Computed values

CrRhZnGa (F4̄3m, no. 216)
functional: r2SCAN meta-GGA
net spin moment: 0.8 μ_B/atom

TiMn₄Co₁₀Ga₅ (R3̄m, no. 166)
functional: r2SCAN meta-GGA
net spin moment: 0.0 μ_B/atom

Cu₂ZnTeO₆ (C2/c, no. 15)
functional: r2SCAN meta-GGA
net spin moment: 0.0 μ_B/atom

Y₂Co₃Sn₅ (Cmc2₁, no. 36)
functional: r2SCAN meta-GGA
net spin moment: 0.0 μ_B/atom

RbLuMnTe₃ (Cmcm, no. 63)
functional: r²SCAN+rVV10
net spin moment: 0.0 μ_B/atom

Cs₂CeCu₃F₁₂ (R3̄m, no. 166)
functional: r2SCAN meta-GGA
net spin moment: 0.1 μ_B/atom

Ba₂ZrIrO₆ (Fm3̄m, no. 225)
functional: r2SCAN meta-GGA
net spin moment: 0.1 μ_B/atom

MnCu4Au (Pmmm)
functional: r2SCAN meta-GGA
net spin moment: 0.0 μ_B/atom

K3GdCl6 (P21/c)
functional: r²SCAN+rVV10
net spin moment: 0.7 μ_B/atom

CoInTiTe3 (P21/m)
functional: r²SCAN+rVV10
net spin moment: 0.0 μ_B/atom

MgIrBr₆ (C2/m, no. 12)
functional: r²SCAN+rVV10
net spin moment: 0.0 μ_B/atom

ScTl (P4/mmm, no. 123)
functional: r2SCAN meta-GGA
net spin moment: 0.0 μ_B/atom

SrBiIn₂O₆ (R3, no. 146)
functional: r2SCAN meta-GGA
net spin moment: 0.0 μ_B/atom

Sc₃FeSn₃ (C2/m, no. 12)
functional: r2SCAN meta-GGA
net spin moment: 0.0 μ_B/atom

YFe₄Sb₁₂ (Im3̄, no. 204)
functional: r2SCAN meta-GGA
net spin moment: 0.0 μ_B/atom

Np₂O₂Se (P3̄m1, no. 164)
functional: r2SCAN meta-GGA
net spin moment: 0.0 μ_B/atom

NiPdIrO₆ (P3̄1c, no. 163)
functional: r²SCAN+U
net spin moment: 0.1 μ_B/atom

YFe₂SiC (Cmcm, no. 63)
functional: r2SCAN meta-GGA
net spin moment: 0.0 μ_B/atom

La8NTe3S3 (R-3m)
functional: r²SCAN+rVV10
net spin moment: 0.1 μ_B/atom

Zr₂CoPt (Pmc2₁, no. 26)
functional: r2SCAN meta-GGA
net spin moment: 0.0 μ_B/atom

TiZn (Pmma, no. 51)
functional: r2SCAN meta-GGA
net spin moment: 0.0 μ_B/atom

CrSn2F6 (C2/c)
functional: r²SCAN+U+rVV10
net spin moment: 0.4 μ_B/atom

K₂Cu(CO₃)₂ (Fdd2, no. 43)
functional: r2SCAN meta-GGA
net spin moment: 0.1 μ_B/atom

Ba2MnZrTe5 (Cmc21)
functional: r²SCAN+rVV10
net spin moment: 0.0 μ_B/atom